At the HSE06 hybrid DFT level, AgYSSe (P2$_{1}$) shows a shortest distance between two atoms of 2.627 Å.
According to r2SCAN meta-GGA, SrN (C2/m) has a shortest distance between two atoms of 1.210 Å.
According to DFT (PBEsol), MgBa$_{5}$ (C2/m) has a shortest distance between two atoms of 3.616 Å.
According to r2SCAN meta-GGA, Ru$_{2}$Si (C2/m) has a shortest distance between two atoms of 2.401 Å.
At the r2SCAN meta-GGA level, AgAu$_{5}$Pd$_{6}$ (P2/m) shows a shortest distance between two atoms of 2.826 Å.
At the r2SCAN meta-GGA level, Cu$_{4}$Ag$_{3}$ (Cm) shows a shortest distance between two atoms of 2.469 Å.
According to HSE06 hybrid DFT, LaBiO2Se (P21/m) has a shortest distance between two atoms of 2.260 Å.
According to r2SCAN meta-GGA, Si$_{2}$GeN$_{4}$ (P2$_{1}$/m) has a shortest distance between two atoms of 1.727 Å.
At the r2SCAN meta-GGA level, MoTiSi$_{4}$ (C2/m) shows a shortest distance between two atoms of 2.386 Å.
At the r2SCAN meta-GGA level, NiHf$_{2}$Si$_{2}$ (C2/m) shows a shortest distance between two atoms of 2.255 Å.
At the r2SCAN meta-GGA level, TaNb6Mo2 (C2/m) shows a shortest distance between two atoms of 2.772 Å.
At the DFT (PBEsol) level, Ni$_{4}$Co (C2/m) shows a shortest distance between two atoms of 2.436 Å.
According to HSE06 hybrid DFT, the (1 0 0) surface of AuLiS$_{2}$ (C2/m) (13.4 Å film) (remark: doubtful: two programs disagree under PBEsol) has a shortest distance between two atoms of 2.350 Å.
According to r2SCAN meta-GGA, Hf$_{2}$Te$_{3}$ (P2$_{1}$/m) has a shortest distance between two atoms of 2.837 Å.
At the r2SCAN meta-GGA level, Ba6PN2 (C2/m) shows a shortest distance between two atoms of 2.675 Å.
At the r2SCAN meta-GGA level, RhTi$_{2}$S$_{4}$ (C2/m) shows a shortest distance between two atoms of 2.412 Å.
At the r2SCAN meta-GGA level, AlGa$_{2}$P$_{3}$ (C2) shows a shortest distance between two atoms of 2.362 Å.
According to r2SCAN meta-GGA, Ni$_{5}$V (C2/m) has a shortest distance between two atoms of 2.446 Å.
At the r2SCAN meta-GGA level, Hf$_{2}$Sc$_{2}$N$_{3}$ (C2/m) shows a shortest distance between two atoms of 2.192 Å.
At the DFT (PBEsol) level, Ir$_{2}$Fe (C2/m) (remark: not the ground state) shows a shortest distance between two atoms of 2.568 Å.
According to r2SCAN meta-GGA, Au$_{9}$Ti (C2/m) has a shortest distance between two atoms of 2.826 Å.
At the r2SCAN meta-GGA level, Pt2Pd4In (C2/m) shows a shortest distance between two atoms of 2.758 Å.
According to HSE06 hybrid DFT, RuK$_{2}$Br$_{6}$ (C2/m) has a shortest distance between two atoms of 2.459 Å.
At the DFT (PBEsol) level, In$_{5}$Se (Cm) shows a shortest distance between two atoms of 2.856 Å.
At the r2SCAN meta-GGA level, AuIrTi (C2/m) shows a shortest distance between two atoms of 2.542 Å.
At the r2SCAN meta-GGA level, Tc$_{2}$P$_{3}$ (C2/m) shows a shortest distance between two atoms of 2.236 Å.
At the HSE06 hybrid DFT level, Ag2In2GeO6 (C2/m) shows a shortest distance between two atoms of 1.862 Å.
According to DFT (PBEsol), Cu$_{5}$CoTi$_{6}$ (C2/m) has a shortest distance between two atoms of 2.487 Å.
At the HSE06 hybrid DFT level, SnCd$_{2}$O$_{4}$ (C2/m) shows a shortest distance between two atoms of 2.017 Å.
According to r2SCAN meta-GGA, Ni$_{4}$Pd$_{3}$Co$_{2}$ (C2/m) has a shortest distance between two atoms of 2.450 Å.
According to DFT (PBEsol), fergusonite NbCeO$_{4}$ has a shortest distance between two atoms of 1.878 Å.
According to HSE06 hybrid DFT, HgK$_{2}$Cl$_{4}$ (C2/m) has a shortest distance between two atoms of 2.419 Å.